Simulation summary

* amorphous Ga-Zn-O with Ga:Zn = 1:5, Ga atom (bonded to 4 O; 2.95 Å from the defect) at interstitial H (charge -1; as H on metal; nearest metals Zn at 1.6 Å, Zn at 1.7 Å, Zn at 2.5 Å, Zn at 3.0 Å and Ga at 3.0 Å): r2SCAN (remark: not checked against measurements; a learned potential made the glass; usually not the lowest form at this charge; includes a lasting rearrangement of the glass; without the cell's charged background, about 0.2 eV higher per unit of positive charge; with the core hole its sign may differ) Ga 1s binding energy shift in the initial-state approximation, relative to the Ga mean in the pristine film -0.72 eV, initial-state Ga 1s core-level binding energy shift relative to the same atom in the defect-free structure -0.68 eV
* Ga₂O₃ in the amorphous phase, Ga atom (bonded to 6 O; to 5 O without the defect; 3.22 Å from the defect) at interstitial H (charge -1; as H on metal; nearest metals Ga at 1.5 Å, Ga at 2.5 Å, Ga at 2.8 Å, Ga at 3.2 Å and Ga at 3.4 Å): r2SCAN (remark: not checked against measurements; a learned potential made the glass; usually not the lowest form at this charge; without the cell's charged background, about 0.2 eV higher per unit of positive charge; with the core hole its sign may differ) Ga 1s binding energy shift in the initial-state approximation, relative to the Ga mean in the pristine film -0.64 eV, initial-state Ga 1s core-level binding energy shift relative to the same atom in the defect-free structure -0.49 eV
* amorphous In-Ga-Zn oxide (In:Ga:Zn = 1:3:6), Ga atom (bonded to 4 O; 2.89 Å from the defect) at an O vacancy holding two H (charge +2; as one H on metal and a hydroxyl; the missing O was bonded to 2 Ga and 1 Zn; nearest metals Ga at 1.8 Å, Ga at 1.9 Å, Zn at 2.6 Å, Zn at 3.2 Å and Ga at 3.4 Å): r2SCAN (remark: not checked against measurements; a learned potential made the glass; without the cell's charged background, about 0.2 eV higher per unit of positive charge; with the core hole its sign may differ) Ga 1s binding energy shift in the initial-state approximation, relative to the Ga mean in the pristine film -0.31 eV, initial-state Ga 1s core-level binding energy shift relative to the same atom in the defect-free structure 0.22 eV
* amorphous Ga-Zn oxide (Ga:Zn = 1:1), Ga atom (bonded to 5 O; 3.16 Å from the defect) at interstitial H (charge -1; as H on metal; nearest metals Zn at 1.6 Å, Zn at 1.7 Å, Ga at 3.2 Å, Ga at 3.2 Å and Ga at 3.5 Å): r2SCAN (remark: not checked against measurements; a learned potential made the glass; usually not the lowest form at this charge; includes a lasting rearrangement of the glass; without the cell's charged background, about 0.2 eV higher per unit of positive charge; with the core hole its sign may differ) Ga 1s binding energy shift in the initial-state approximation, relative to the Ga mean in the pristine film 0.02 eV, initial-state Ga 1s core-level binding energy shift relative to the same atom in the defect-free structure 0.01 eV
* a-InGaZnO (In:Ga:Zn = 1:2:1), Ga atom (bonded to 4 O; 2.30 Å from the defect) at interstitial H (charge +1; as a hydroxyl; nearest metals Ga at 2.3 Å, Ga at 2.6 Å, In at 2.7 Å, Ga at 2.8 Å and In at 3.0 Å): r2SCAN (remark: not checked against measurements; a learned potential made the glass; without the cell's charged background, about 0.2 eV higher per unit of positive charge; with the core hole its sign may differ) Ga 1s binding energy shift in the initial-state approximation, relative to the Ga mean in the pristine film 0.18 eV, initial-state Ga 1s core-level binding energy shift relative to the same atom in the defect-free structure 0.41 eV
* amorphous In-Ga-Zn oxide (In:Ga:Zn = 3:2:1), Ga atom (neighbours O at 1.80, 1.85, 1.87 and 1.93 Å; nearest metal In at 3.11 Å; 2.45 Å from the defect) at interstitial H (charge +1; as a hydroxyl; nearest metals Ga at 2.4 Å, Zn at 2.7 Å, In at 2.7 Å, Ga at 2.8 Å and In at 3.2 Å): r2SCAN (remark: not checked against measurements; a learned potential made the glass; without the cell's charged background, about 0.2 eV higher per unit of positive charge; with the core hole its sign may differ) Ga 1s binding energy shift in the initial-state approximation, relative to the Ga mean in the pristine film 0.36 eV, initial-state Ga 1s core-level binding energy shift relative to the same atom in the defect-free structure 0.34 eV
* a-InGaZnO (In:Ga:Zn = 2:1:3), Ga atom (bonded to 4 O; 3.48 Å from the defect) at an O vacancy holding one H (charge +1; as H on metal; the missing O was bonded to 2 In and 2 Zn; nearest metals Zn at 2.0 Å, In at 2.1 Å, In at 2.4 Å, Zn at 2.5 Å and Zn at 3.5 Å): r2SCAN (remark: not checked against measurements; a learned potential made the glass; without the cell's charged background, about 0.2 eV higher per unit of positive charge; with the core hole its sign may differ) Ga 1s binding energy shift in the initial-state approximation, relative to the Ga mean in the pristine film 0.27 eV, initial-state Ga 1s core-level binding energy shift relative to the same atom in the defect-free structure 0.05 eV
* a-InGaZnO (In:Ga:Zn = 1:4:1), Ga atom (bonded to 4 O; 3.91 Å from the defect) at an O vacancy (charge 0; the missing O was bonded to 1 In and 2 Ga; nearest metals In at 1.2 Å, Ga at 1.6 Å, Ga at 3.2 Å, Ga at 3.3 Å and Ga at 3.4 Å): r2SCAN (remark: not checked against measurements; a learned potential made the glass; includes a lasting rearrangement of the glass; with the core hole its sign may differ) Ga 1s binding energy shift in the initial-state approximation, relative to the Ga mean in the pristine film -0.18 eV, initial-state Ga 1s core-level binding energy shift relative to the same atom in the defect-free structure -0.17 eV
* amorphous In-Ga-Zn oxide (In:Ga:Zn = 1:1:2), Ga atom (bonded to 4 O; 3.73 Å from the defect) (the higher in shift of 2 such) at an O vacancy with one H 4.8 Å away (charge -1; as H on metal; the missing O was bonded to 1 In and 2 Zn; the metals nearest to the vacant site are In at 1.4 Å, Zn at 2.0 Å, Zn at 2.5 Å, Zn at 3.1 Å and Zn at 3.3 Å): r2SCAN (remark: not checked against measurements; a learned potential made the glass; metals trap two of the electrons, and in HSE06 such forms are almost never as stable as charge +1; without the cell's charged background, about 0.2 eV higher per unit of positive charge; with the core hole its sign may differ) Ga 1s binding energy shift in the initial-state approximation, relative to the Ga mean in the pristine film 0.26 eV, initial-state Ga 1s core-level binding energy shift relative to the same atom in the defect-free structure -0.10 eV
* amorphous In-Ga-Zn oxide (In:Ga:Zn = 2:1:1), Ga atom (bonded to 6 O; 3.47 Å from the defect) at two interstitial H from a split H2 (charge 0; as one H on metal and a hydroxyl; the metals nearest to either H are In at 1.7 Å, Zn at 2.5 Å, Ga at 2.6 Å, In at 2.6 Å and Ga at 3.0 Å): r2SCAN (remark: not checked against measurements; a learned potential made the glass; the structure isn't a minimum in HSE06; with the core hole its sign may differ) Ga 1s binding energy shift in the initial-state approximation, relative to the Ga mean in the pristine film -0.12 eV, initial-state Ga 1s core-level binding energy shift relative to the same atom in the defect-free structure -0.19 eV
* a-InGaZnO (In:Ga:Zn = 4:1:1), Ga atom (with a share of the trapped electrons; neighbours O at 1.82, 1.84 and 1.95 Å; nearest metal In at 2.60 Å; 1.47 Å from the defect) at an O vacancy with one H 3.2 Å away (charge -1; as H on metal; the missing O was bonded to 2 In, 1 Ga and 1 Zn; the metals nearest to the vacant site are Ga at 1.5 Å, In at 1.9 Å, In at 2.1 Å, Ga at 3.7 Å and In at 3.8 Å): r2SCAN (remark: not checked against measurements; a learned potential made the glass; it may ionize in a larger cell; metals trap two of the electrons, and in HSE06 such forms are almost never as stable as charge +1; includes a lasting rearrangement of the glass; without the cell's charged background, about 0.2 eV higher per unit of positive charge; with the core hole its sign may differ) Ga 1s binding energy shift in the initial-state approximation, relative to the Ga mean in the pristine film 0.14 eV, initial-state Ga 1s core-level binding energy shift relative to the same atom in the defect-free structure 0.10 eV
* amorphous In-Ga-O with In:Ga = 1:5, Ga atom (with a share of the trapped electrons; neighbours O at 1.91, 1.99 and 2.03 Å; H at 1.72 Å; nearest metal In at 2.75 Å; 1.72 Å from the defect) at an O vacancy holding one H (charge -1; as H on metal; the missing O was bonded to 1 In and 2 Ga; nearest metals In at 1.9 Å, Ga at 2.0 Å, Ga at 2.8 Å, Ga at 3.5 Å and Ga at 3.6 Å): r2SCAN (remark: not checked against measurements; a learned potential made the glass; it may ionize in a larger cell; metals trap two of the electrons, and in HSE06 such forms are almost never as stable as charge +1; without the cell's charged background, about 0.2 eV higher per unit of positive charge; with the core hole its sign may differ) Ga 1s binding energy shift in the initial-state approximation, relative to the Ga mean in the pristine film 0.08 eV, initial-state Ga 1s core-level binding energy shift relative to the same atom in the defect-free structure -0.12 eV
* a-InGaZnO (In:Ga:Zn = 2:3:1), Ga atom (bonded to 5 O; 3.62 Å from the defect) (the lower in shift of 2 such) at an O vacancy (charge 0; the missing O was bonded to 1 In and 2 Ga; nearest metals In at 1.3 Å, Ga at 1.8 Å, Ga at 2.4 Å, In at 3.3 Å and Zn at 3.5 Å): r2SCAN (remark: not checked against measurements; a learned potential made the glass; with the core hole its sign may differ) Ga 1s binding energy shift in the initial-state approximation, relative to the Ga mean in the pristine film -0.08 eV, initial-state Ga 1s core-level binding energy shift relative to the same atom in the defect-free structure 0.09 eV
* a-InGaZnO (In:Ga:Zn = 3:1:2), Ga atom (bonded to 5 O; to 4 O without the defect; 3.25 Å from the defect) at an O vacancy with one H 4.0 Å away (charge -1; as H on metal; the missing O was bonded to 2 In and 2 Zn; the metals nearest to the vacant site are In at 1.3 Å, In at 1.7 Å, In at 2.8 Å, Zn at 3.8 Å and Ga at 3.8 Å): r2SCAN (remark: not checked against measurements; a learned potential made the glass; metals trap two of the electrons, and in HSE06 such forms are almost never as stable as charge +1; without the cell's charged background, about 0.2 eV higher per unit of positive charge; with the core hole its sign may differ) Ga 1s binding energy shift in the initial-state approximation, relative to the Ga mean in the pristine film -0.03 eV, initial-state Ga 1s core-level binding energy shift relative to the same atom in the defect-free structure -0.24 eV
* amorphous Ga-Zn-O with Ga:Zn = 1:2, Ga atom (with a share of the trapped electrons; neighbours O at 1.91 and 1.93 Å; nearest metal Zn at 2.57 Å; 2.3 Å from the defect) at an O vacancy holding one H (charge -1; as H on metal; the missing O was bonded to 1 Ga and 3 Zn; nearest metals Zn at 1.8 Å, Zn at 1.9 Å, Ga at 2.3 Å, Zn at 2.4 Å and Zn at 3.3 Å): r2SCAN (remark: not checked against measurements; a learned potential made the glass; metals trap two of the electrons, and in HSE06 such forms are almost never as stable as charge +1; includes a lasting rearrangement of the glass; without the cell's charged background, about 0.2 eV higher per unit of positive charge; with the core hole its sign may differ) Ga 1s binding energy shift in the initial-state approximation, relative to the Ga mean in the pristine film 0.53 eV, initial-state Ga 1s core-level binding energy shift relative to the same atom in the defect-free structure 0.58 eV
* amorphous In-Ga-O with In:Ga = 2:1, Ga atom (bonded to 5 O; 3.85 Å from the defect) at an O vacancy holding one H (charge -1; as H on metal; the missing O was bonded to 2 In and 1 Ga; nearest metals Ga at 1.5 Å, In at 2.0 Å, In at 2.6 Å, In at 3.2 Å and Ga at 3.2 Å): r2SCAN (remark: not checked against measurements; a learned potential made the glass; it may ionize in a larger cell; metals trap two of the electrons, and in HSE06 such forms are almost never as stable as charge +1; without the cell's charged background, about 0.2 eV higher per unit of positive charge; with the core hole its sign may differ) Ga 1s binding energy shift in the initial-state approximation, relative to the Ga mean in the pristine film -0.27 eV, initial-state Ga 1s core-level binding energy shift relative to the same atom in the defect-free structure -0.12 eV
* amorphous Ga-Zn oxide (Ga:Zn = 2:1), Ga atom (neighbours O at 1.82, 1.85, 1.89 and 1.92 Å; nearest metal Zn at 2.63 Å; 2.88 Å from the defect) at interstitial H (charge +1; as a hydroxyl; nearest metals Ga at 2.4 Å, Ga at 2.4 Å, Ga at 2.6 Å, Ga at 2.9 Å and Ga at 2.9 Å): r2SCAN (remark: not checked against measurements; a learned potential made the glass; includes a lasting rearrangement of the glass; without the cell's charged background, about 0.2 eV higher per unit of positive charge; with the core hole its sign may differ) Ga 1s binding energy shift in the initial-state approximation, relative to the Ga mean in the pristine film 0.27 eV, initial-state Ga 1s core-level binding energy shift relative to the same atom in the defect-free structure 0.22 eV
* amorphous In-Ga-O with In:Ga = 1:1, Ga atom (bonded to 4 O; 3.28 Å from the defect) at interstitial H (charge -1; as H on metal; nearest metals Ga at 1.7 Å, In at 1.8 Å, Ga at 2.7 Å, In at 3.1 Å and Ga at 3.3 Å): r2SCAN (remark: not checked against measurements; a learned potential made the glass; usually not the lowest form at this charge; includes a lasting rearrangement of the glass; without the cell's charged background, about 0.2 eV higher per unit of positive charge; with the core hole its sign may differ) Ga 1s binding energy shift in the initial-state approximation, relative to the Ga mean in the pristine film -0.28 eV, initial-state Ga 1s core-level binding energy shift relative to the same atom in the defect-free structure 0.06 eV
* amorphous In-Ga-O with In:Ga = 3:1, Ga atom (bonded to 4 O; 3.89 Å from the defect) at an O vacancy (charge +2; the missing O was bonded to 3 In; nearest metals In at 2.4 Å, In at 2.6 Å, In at 2.8 Å, In at 2.8 Å and Ga at 2.9 Å): r2SCAN (remark: not checked against measurements; a learned potential made the glass; without the cell's charged background, about 0.2 eV higher per unit of positive charge; with the core hole its sign may differ) Ga 1s binding energy shift in the initial-state approximation, relative to the Ga mean in the pristine film 0.05 eV, initial-state Ga 1s core-level binding energy shift relative to the same atom in the defect-free structure 0.09 eV
* InGaZnO₄ in the amorphous phase, Ga atom (bonded to 4 O; 2.71 Å from the defect) at an O vacancy (charge +2; the missing O was bonded to 1 In and 2 Zn; nearest metals Zn at 2.0 Å, In at 2.2 Å, Zn at 2.4 Å, Ga at 2.7 Å and Ga at 2.7 Å): r2SCAN (remark: not checked against measurements; a learned potential made the glass; without the cell's charged background, about 0.2 eV higher per unit of positive charge; with the core hole its sign may differ) Ga 1s binding energy shift in the initial-state approximation, relative to the Ga mean in the pristine film 0.30 eV, initial-state Ga 1s core-level binding energy shift relative to the same atom in the defect-free structure 0.17 eV
* amorphous Ga-Zn-O with Ga:Zn = 5:1, Ga atom (with a share of the trapped electrons; neighbours O at 1.88, 1.90 and 1.97 Å; nearest metal Ga at 2.49 Å; 1.21 Å from the defect) at an O vacancy (charge 0; the missing O was bonded to 3 Ga; nearest metals Ga at 1.2 Å, Ga at 1.7 Å, Ga at 2.6 Å, Ga at 3.1 Å and Ga at 3.1 Å): r2SCAN (remark: not checked against measurements; a learned potential made the glass; includes a lasting rearrangement of the glass; with the core hole its sign may differ) Ga 1s binding energy shift in the initial-state approximation, relative to the Ga mean in the pristine film 0.16 eV, initial-state Ga 1s core-level binding energy shift relative to the same atom in the defect-free structure 0.15 eV
* amorphous In-Ga oxide (In:Ga = 1:2), Ga atom (neighbours O at 1.83, 1.83, 1.87, 1.97 and 2.32 Å; nearest metal Ga at 2.93 Å), defect-free, quenched sample 6: r2SCAN (remark: not checked against measurements; a learned potential made the glass) Ga 1s binding energy shift in the initial-state approximation, relative to the Ga mean in the pristine film 0.11 eV
* a-InGaZnO (In:Ga:Zn = 1:3:2), Ga atom (neighbours O at 1.84, 1.85 and 1.85 Å; H at 1.56 Å; nearest metal Ga at 2.96 Å; 1.56 Å from the defect) at interstitial H (charge -1; as H on metal; nearest metals Ga at 1.6 Å, Zn at 1.8 Å, Ga at 3.1 Å, In at 3.2 Å and Ga at 3.3 Å): r2SCAN (remark: not checked against measurements; a learned potential made the glass; usually not the lowest form at this charge; without the cell's charged background, about 0.2 eV higher per unit of positive charge; with the core hole its sign may differ) Ga 1s binding energy shift in the initial-state approximation, relative to the Ga mean in the pristine film 0.11 eV, initial-state Ga 1s core-level binding energy shift relative to the same atom in the defect-free structure 0.28 eV
* amorphous In-Ga-Zn oxide (In:Ga:Zn = 2:1:2), Ga atom (bonded to 4 O; to 5 O without the defect; 2.21 Å from the defect) at an O vacancy (charge 0; the missing O was bonded to 2 In and 2 Ga; nearest metals In at 1.9 Å, Ga at 2.1 Å, Ga at 2.2 Å, In at 2.4 Å and Zn at 2.9 Å): r2SCAN (remark: not checked against measurements; a learned potential made the glass; it may ionize in a larger cell; with the core hole its sign may differ) Ga 1s binding energy shift in the initial-state approximation, relative to the Ga mean in the pristine film 0.36 eV, initial-state Ga 1s core-level binding energy shift relative to the same atom in the defect-free structure 0.29 eV